DFT results

r2SCAN+rVV10 predicts that bare Cu(110) following fluorine adsorption, 16.7 × 10¹⁴ cm⁻² F added (0.72 nm² surface cell) (remark: a rebuilt layer, which a real surface needn't reach; from a provisional projection) has a mean ICOHP of the intact back bonds to Cu before the modification (surface Cu bonded to 1 F of the added atoms) of -0.83 eV and a mean ICOHP of the intact back bonds to Cu after the modification (surface Cu bonded to 1 F of the added atoms) of -0.84 eV.